Calculated properties

Within r2SCAN, an O atom (bonded to 2 In and 2 Ga; 2.71 Å from the defect) at an O vacancy holding two H (charge 0; as two H on metals; the missing O was bonded to 2 In, 1 Ga and 1 Zn; nearest metals Zn at 1.7 Å, Ga at 2.0 Å, In at 2.8 Å, In at 2.8 Å and In at 3.2 Å) in amorphous phase of In-Ga-Zn-O with 3:2:1 cation stoichiometry (remark: such values missed their lab check; a learned potential made the glass; includes a lasting rearrangement of the glass) is found to have a C_Q (e²qQ/h) of ¹⁷O of 3.97 MHz and a η (EFG) of 0.64.

The reaction O-H* + O-TiCl3* → (O)2TiCl2* + HCl (later ligand exchange; following O-H* + TiCl4 → O-TiCl3* + HCl; the grafted Ti is bonded to one O and one OH of the surface) on OH-terminated amorphous InGaZnO4 (6.9 OH nm⁻²) (A_cell = 1.16 nm²) was studied in transition-state theory on rev-vdW-DF2//r2SCAN+rVV10 (remark: r2SCAN+rVV10 missed its lab check on barriers; one patch of a glass that a learned potential made; the products lie above the transition state), where its common logarithm of the barrier-crossing rate coefficient in s⁻¹ at 100 °C equals 5.7, its common logarithm of the barrier-crossing rate coefficient in s⁻¹ at 200 °C equals 7.2, its common logarithm of the barrier-crossing rate coefficient in s⁻¹ at 300 °C equals 8.2 and its common logarithm of the barrier-crossing rate coefficient in s⁻¹ at 400 °C equals 8.8.

Au/Al(100), single adatom at a close-packed step was studied in PBEsol (remark: the same calculation in r2SCAN+rVV10 missed its lab check on metal adatoms), where its energy change on adsorbing a free atom at the step's foot (negative if bound) equals -4.529 eV.

Within r2SCAN+rVV10 on r2SCAN geometries, decohesion at a (0001) layer of molybdenum atoms substituting for ruthenium in hexagonal ruthenium metal (P6_3/mmc) (3.95 Mo atoms/nm² (1 per 4 primitive surface cells), charge-neutral supercell, cleaved between atomic layers 2.13 Å apart) (remark: not checked against measurements) is found to have a change in work of separation per Mo solute atom vs. the undoped crystal, without surface relaxation of 0.05 eV, a peak cohesive stress in unrelaxed cleavage, approximated by the stress at r2SCAN's peak-stress opening of 41.9 GPa and a relative shift of the maximum traction from the pure-crystal value, estimated at the opening of maximum traction in r2SCAN of -0.3 %.

Within LAK on r2SCAN+rVV10 geometries, 2H-WS2 (P63/mmc) with Fe on 4.17% of the W sites (7.7×10²⁰ cm⁻³) (bulk layered crystal, periodic array of neutral dopants, at the undoped r2SCAN+rVV10 lattice, site symmetry -6m2, no spin-orbit coupling) (remark: not checked against measurements; another form is close in energy, and other methods may prefer it; the valence band edge is ill-defined) is found to have a centroid of the majority-spin Fe d resonance in the valence band relative to E_VBM of -0.48 eV, a bottom of the majority-spin Fe d level in the valence band (above the valence band edge) of -0.52 eV, a majority-spin Fe d level top in the VB, measured from the VBM of -0.42 eV, an electron occupancy of the resonant majority-spin Fe d level in the valence band of 100 % and a share on Fe of the majority-spin Fe d level in the valence band of 27 %.

La on Hf's site next to N on O's site in monoclinic HfO2 (P21/c) (charge -1, spin 1/2, on the O site with 4 Hf at a mean 2.20 Å, about C1 symmetry, nucleus: Hf with 6 O at 2.04 to 2.29 Å and 1 N at 2.22 Å, 2.22 Å from the atom with the most spin) was studied in DD-PBE0 on HSE06 geometries (remark: this charge is never the stable one), where its net unpaired spin inside the atomic Voronoi polyhedron equals -0.003 electrons.

one Ag dopant atom occupying a lattice site in the surface plane of FM Ni(100) was studied in r2SCAN+rVV10 on rescaled rev-vdW-DF2 geometries (remark: the same calculation in rev-vdW-DF2 missed its lab check on pure metals), where its ΔE for host + Ag(s) → host with Ag replacing one Ni + Ni(s, ferromagnetic) equals -0.15 eV and its impurity segregation energy, E(this site) − E(same site type 5.2 Å deep) equals -1.43 eV.

Si on Hf's site near the interface of Hf0.5Zr0.5O2/SiO2 on Si(001) (0.8 Å into the amorphous SiO2 from interface 2, the first interface of SiO2 with Hf0.5Zr0.5O2, at a site bonded to 5 O, Fermi level at the VBM of Si, against Si and hcp Hf) was studied in HSE06 (remark: one site in one model; a hybrid's energy for a metal is a doubtful reference; not checked against measurements), where its ΔHf (q = -1) equals 4.90 eV and its ΔHf (q = -2) equals 5.71 eV.

the reaction TiCl4(g) + 2 (CH3)3CNH2(g) → TiN(s) + CH3C(CH2)CH3(g) + CH3C(CH3)NH(g) + CH3(g) + 4 HCl(g) was studied in r2SCAN+rVV10//rev-vdW-DF2 (remark: this method missed its lab check, putting depositions too far uphill), where its ΔEel for the reaction equals 5.68 eV, its ΔrG at 200 °C, pi = 1 bar for every gas equals 2.22 eV, its ΔrG at 300 °C, pi = 1 bar for every gas equals 1.64 eV and its ΔrG at 400 °C, pi = 1 bar for every gas equals 1.05 eV.

Cu at the Σ9 (221)[1-10] symmetric tilt grain boundary in fcc Ir (substitutional (Ir replaced), solute loading 4.51 atoms per nm²) was studied in r2SCAN + Landauer transport (remark: this method missed its lab check on pure metals' clean boundaries; may not be converged), where its change in specific resistance relative to the clean grain boundary equals 0.102 fΩ m², its RA equals 0.736 fΩ m², its average probability of electron reflection equals 59.0 % and its Landauer–Büttiker conductance per unit area equals 0.8015 ×10¹⁵ S/m².

Within r2SCAN-D4//ωB97X-D3(BJ), the gas-phase oxidative addition RhCp(CO) + HF → RhHCpF(CO) (remark: the same calculation in ωB97M-V missed its lab check on transition metals' reaction enthalpies) is found to have a 298 K reaction enthalpy of -93.6 kJ/mol.

The reaction As-Se + H2 → As-H + H-Se of one molecule with one As-Se bond in As2Se3 glass (at a typical As–Se–As linkage of 91°, breaking bond 2.42 Å, target As bonded to 3 Se, leaving Se to 2 As) was studied in rev-vdW-DF2 on r2SCAN+rVV10 geometries (remark: the same calculation in r2SCAN+rVV10 missed its lab check on reaction energies; a learned potential made the glass; the attacked bond doesn't fully break), where its net reaction energy E_rxn (reference: molecule in vacuum and empty glass matrix, negative values favorable) equals 0.91 eV.

Within HSE06, Pt replacing Ge (Pt_Ge) in rutile germania (P4_2/mnm) (charge +1, spin 1/2, about D2h symmetry, nucleus: O with 1 Pt at 1.91 Å and 2 Ge at 1.92 Å, 1.91 Å from the atom with the most spin, mean of 2 alike) (remark: the sign means little, as η is near 1) is found to have a ¹⁷O nuclear quadrupole coupling e²Qq/h of 5.90 MHz and a quadrupole asymmetry parameter of 0.94.

An O atom (bonded to 3 Ga; 2.64 Å from the defect) at an O vacancy holding one H (charge +1; as H on metal; the missing O was bonded to 2 Ga and 1 Zn; nearest metals Ga at 1.8 Å, Zn at 2.0 Å, Ga at 2.8 Å, Ga at 3.5 Å and Ga at 3.6 Å) in Ga-Zn-O in the amorphous phase (Ga:Zn at. ratio 1:1) was studied in LAK on r2SCAN geometries (remark: such values missed their lab check; a learned potential made the glass), where its C_Q (e²qQ/h) of ¹⁷O equals 3.81 MHz.

initially bare amorphous Al2O3, after adsorbing 0.9 HBr per nm² (1.11 nm² cell) was studied in r2SCAN+rVV10 (remark: a rebuilt layer, which a real surface needn't reach; one patch of a glass that a learned potential made), where its ⟨q_Bader⟩, added Br, CN_Al = 1 equals -0.82 e and its mean Br-Al bond length for added bromine bonded to 1 Al equals 2.260 Å.

Within binary-encounter-Bethe (BEB) theory on G0W0 levels//ωB97X-D3(BJ), gaseous AlHBr2 (name: dibromohydridoaluminium) (remark: not checked against measurements) is found to have a σ_ion (total, electron impact, 12 eV) of 0.340 Å², a σ_ion (total, electron impact, 15 eV) of 2.37 Å², a σ_ion (total, electron impact, 20 eV) of 5.62 Å², a σ_ion (total, electron impact, 30 eV) of 9.34 Å², a σ_ion (total, electron impact, 50 eV) of 11.6 Å² and a σ_ion (total, electron impact, 70 eV) of 11.6 Å².

Within rev-vdW-DF2, the reaction Co(acac)* → Co(CH3C(O)CC(CH3)O)* + H* on Co/Si-terminated CoSi2(110) (acac: acetylacetonate) (remark: this method puts whole depositions too far uphill) is found to have a ΔE_rxn (species adsorbed separately) of -0.03 eV.

an orthorhombic (Pca2_1) HfO2(001) ferroelectric capacitor with Ti-terminated TiN(111) electrodes at zero bias (8 cation planes thick, rock-salt TiN strained to fit the film, abrupt single-domain model, polarization counted from cubic fluorite, with 1/2 O removed for each outermost cation at its top interface) was studied in LDA on r2SCAN+rVV10 geometries (remark: not checked against measurements), where its Eup − E_down per unit area equals -0.19 J m-2.

the reaction H2* → 2 H* on Ni-terminated δ-Ni2Si(100) (axes b < a < c) precovered with 5.7 SiCl per nm² (slab cell with a surface area of 1.05 nm²) was studied in RPBE//rev-vdW-DF2 (remark: not checked against measurements), where its ΔE_rxn (species adsorbed separately) equals -0.07 eV.

Vacancy-mediated Au diffusion in cubic RuTi (Pm-3m) (Ru-substitutional, in a pair with V_Ru, rich limits at Δμi = 0 or zero vacancy formation energy, whichever is reached first, without other compounds) was studied in r2SCAN (remark: this method missed its lab check; an upper bound; diffusion in real samples may be far faster), where its activation energy of diffusion with equilibrium vacancies, Ru-rich equals 6.71 eV and its activation energy of diffusion with equilibrium vacancies, Ti-rich equals 5.01 eV.

the decomposition of TaI* to Ta* and I* on the (10-12) surface of TaSi2, Si-terminated and precovered with 15.7 Si per nm² (slab cell with a surface area of 1.53 nm²) was studied in RPBE//rev-vdW-DF2 (remark: the surface itself rearranges; counts from the reactant's rearranged layer; the top may be too high, as its layer is in a higher form than the reactant's; the layer is metastable), where its ETS(covered) − ETS(clean), both relative to the gas phase equals -1.16 eV.

the (0001) surface of α (corundum, R-3c) Ga2O3 (clean, lowest-energy termination found) was studied in r2SCAN+rVV10 (remark: not checked against measurements), where its excess surface energy equals 1.50 J m-2.

a freestanding ZrO2 membrane with (010) faces and 6 cation layers, derived from the centrosymmetric Pbcn polymorph (indexing cell 5.0 Å × 5.6 Å × 5.2 Å, H2O uptake of 1 per 26 Å² per side) was studied in r2SCAN+rVV10 (remark: not checked against measurements; the Pbcn crystal isn't quite a minimum; it may have no barrier to the lower form; only metastable), where its Δd_1,2/d_bulk (cation layers counted from the surface, average of both surfaces) equals 1.2 %, its Δd_2,3/d_bulk (cation layers counted from the surface, average of both surfaces) equals 1.3 % and its Δd_3,4/d_bulk (cation layers counted from the surface, average of both surfaces) equals 1.1 %.

Within r2SCAN+rVV10, one Cr atom on free-standing monolayer 1H-MoS2 with two S vacancies, one in each face and as close as they can be, at 4% biaxial tension (at the transition state for passing through) is found to have an out-of-plane distance from the center plane of the sheet of 0.00 Å, a net atomic charge of Cr from Bader analysis of 0.29 e, a Hirshfeld moment on Cr of 3.03 Bohr magnetons, a net spin magnetization of 2 Bohr magnetons, a shortest chromium–molybdenum distance of 2.36 Å and a sheet distortion energy (E_dist) of 1.83 eV.

Within PBEsol, a niobium adatom on osmium (0001) (remark: the same calculation in r2SCAN+rVV10 missed its lab check on metal adatoms) is found to have an energy of adsorption from the free atom (negative for stable adsorption) of -7.771 eV.

A H interstitial (H_i) in 2H-tungsten disulphide (P6_3/mmc) (net spin moment: 1 μB for charge 0, 0 μB for charge -1) was studied in HSE06 (remark: such values missed their lab check), where its E(q = 0, Req of q = -1) − E(q = 0, Req of q = 0) equals 0.11 eV, its Huang–Rhys factor S for relaxation in charge state 0 from the geometry of charge state -1 equals 5.4, its effective phonon energy ħΩ in charge state 0, along the 0/-1 configuration coordinate equals 21 meV, its E(q = -1, Req of q = 0) − E(q = -1, Req of q = -1) equals 0.13 eV, its Huang–Rhys factor S for relaxation in charge state -1 from the geometry of charge state 0 equals 5.7 and its effective phonon energy ħΩ in charge state -1, along the 0/-1 configuration coordinate equals 23 meV.

The reaction Mg-O + HF → Mg-F + H-O of one molecule with one Mg-O bond in CaMgSi2O6 glass (local geometry of one 1.9 Å bond selected for an energetically low transition state: target Mg linked to 4 O, outgoing O to 1 Si and 1 Mg at 141° relative to the reacting bond) was studied in r2SCAN+rVV10 (remark: a learned potential made the glass; the molecule falls apart with no barrier; the attacked bond doesn't fully break), where its calculated supercell band gap at Γ in the product state equals 4.48 eV.

the reactant complex of the gas-phase ligand exchange Ni(CH3)Cl + Al(CH3)3 → Ni(CH3)2 + Al(CH3)2Cl (triplet) was studied in ωB97M-V//ωB97X-D3(BJ) (remark: not checked against measurements), where its H − H(separated reactants) at 298 K equals -116.5 kJ/mol.

Within rev-vdW-DF2, a 5-layer stack of InSe in AbbA BccB CaaC BccB AbbA stacking (sites lettered from the bottom, anions in capitals) (remark: not checked against measurements; sensitive to the choice of valence shells) is found to have an interlayer distance between the facing atomic planes of layers 1 and 2 from the bottom of 3.013 Å, an interlayer distance between the facing atomic planes of layers 2 and 3 from the bottom of 3.008 Å, an interlayer distance between the facing atomic planes of layers 3 and 4 from the bottom of 3.008 Å and an interlayer distance between the facing atomic planes of layers 4 and 5 from the bottom of 3.013 Å.

Within r2SCAN+rVV10//rev-vdW-DF2, SiH3CH3 adsorbed on Ni/Si-terminated NiSi(111) precovered with 1.9 Me-amd per nm² (1.54 nm² cell, Me-amd: N,N'-dimethylacetamidinate) (remark: the same calculation in rev-vdW-DF2 missed its lab check on clean surfaces; the clean surface's cell may differ in width) is found to have a change in adsorption energy relative to the clean surface (positive = weaker binding) of 0.04 eV.

Within ωB97M-V//r2SCAN+rVV10, the reaction H2O(g) → OH* + H* (dissociative adsorption; OH goes to the Ga atom and H to the As atom) at two bonded surface atoms (bare Ga and bare As) on clean GaAs(110) surface (in-plane supercell area 1.35 nm²) (remark: not checked against measurements) is found to have a reactant adsorption energy (negative if bound) of -0.93 eV, a reaction energy ΔE, separated reactants → product of -0.03 eV and an energy of the product at the best site found, relative to the separated reactants of -0.50 eV.

the bond scission step CoCl2* → CoCl* + Cl* on the Co/Si-terminated (100) facet of CoSi at an initial coverage of 15.4 H* per nm² (slab cell with a surface area of 1.17 nm²) was studied in harmonic transition-state theory on r2SCAN+rVV10//rev-vdW-DF2 (remark: the same calculation in rev-vdW-DF2 missed its lab check on clean surfaces' barriers; the energy of spin polarization is rev-vdW-DF2's; the program warned about an electronic state; the barrier may be too high, as the path starts above the reactants' lowest state; the slab's lower magnetic state isn't used; may be off by tenths of an eV, from the treatment of spin), where its log10 of the reverse rate coefficient in s⁻¹ per surface site at 300 °C, for unit coverages of the reacting species equals 6.1.